Simulation summary

HSEsol run on In8Te2Se3S3 (P3m1) finished: calculated lowest direct bandgap = 0.833 eV